{"compound": "Sr2ZrTaO6", "space_group": "P-1", "system": "In substituting for Ta, 1 in 4", "method": "DFT-HSE06", "remark": "doubtful: it includes the strain energy of another functional's geometry", "substitution energy E_sub [eV]": 1.32}
{"compound": "WRh3", "space_group": "P63/mmc", "system": "Cr substituting for Rh, 1 in 18", "method": "r2SCAN+rVV10", "remark": "doubtful: it includes the strain energy of another functional's geometry", "substitution energy E_sub [eV]": 0.73}
{"compound": "Bi1 Cu4 Mg1", "space_group": "F-43m, #216", "system": "Pt replacing Cu, on 1 of 16 sublattice sites", "method": "BLYP", "remark": "doubtful: it includes the strain energy of another functional's geometry", "substitution energy E_sub [eV]": -0.88}
{"compound": "La5 O12 Sn2", "space_group": "C2/m, #12", "system": "Al replacing Sn, on 1 of 4 sublattice sites", "method": "DFT-r2SCAN", "remark": "doubtful", "substitution energy E_sub [eV]": -1.14}
{"compound": "LiVSe2", "space_group": "R3m", "system": "Fe substituting for V, 1 in 7", "method": "MS-B86bl", "remark": "doubtful: it includes the strain energy of another functional's geometry", "substitution energy E_sub [eV]": 1.55}
{"compound": "HgZn2Se3", "space_group": "Cc", "system": "Bi substituting for Hg, 1 in 6", "method": "PET-OMat-S (machine-learned potential)", "substitution energy E_sub [eV]": 0.69}
{"compound": "Mg5PdZn2", "space_group": "Fmmm", "system": "Ag substituting for Pd, 1 in 4", "method": "SevenNet-0 (machine-learned potential)", "substitution energy E_sub [eV]": 1.10}
{"compound": "Hf2 S4 Se2 Sn1", "space_group": "P3m1, #156", "system": "As replacing S (site 4 of 4), on 1 of 16 sublattice sites", "method": "rVV10", "substitution energy E_sub [eV]": 2.70}
{"compound": "germanium diselenide", "space_group": "C2/m, #12", "system": "Bi replacing Se, on 1 of 24 sublattice sites", "method": "PET-OMat-S+D3(BJ) (machine-learned potential)", "substitution energy E_sub [eV]": 0.93}
{"compound": "C1 Ca1 Ge2 Mo2", "space_group": "P4/mmm, #123", "system": "N replacing C, on 1 of 4 sublattice sites", "method": "BEEF-vdW", "remark": "doubtful: it includes the strain energy of another functional's geometry", "substitution energy E_sub [eV]": -0.89}
{"compound": "Bi1 Ca2 O6 Sb1", "space_group": "R-3, #148", "system": "Sn replacing Sb, on 1 of 4 sublattice sites", "method": "vdW-DF-cx", "remark": "doubtful: it includes the strain energy of another functional's geometry", "substitution energy E_sub [eV]": 0.46}
{"compound": "TaSn2SSe5", "space_group": "P3m1", "system": "Pb substituting for Sn (next to 6 Se), 1 in 8", "method": "rVV10", "substitution energy E_sub [eV]": 0.99}